{"formula": "PuNiBaS4", "sg": "P-1", "xc": "r²SCAN shifted to the HSE06 gap", "refractive index at long wavelengths": 3.48, "electronic permittivity": 12.1, "refractive index at 589 nm": 2.08, "birefringence at long wavelengths": 0.985, "birefringence at 589 nm": 1.162, "onset of direct absorption at 1 per μm [eV]": 0.79}